orthorhombic CaIrSb (Pnma) / r2SCAN / formation energy: -0.8 eV atom⁻¹
trigonal CsKPdC2 (P3m1) / r2SCAN / formation energy: 0.0 eV atom⁻¹
tetragonal CsIn3 (I-4m2) / r2SCAN / formation energy: -0.3 eV atom⁻¹
YTe7 (Pm-3m) / r2SCAN / formation energy: -0.3 eV atom⁻¹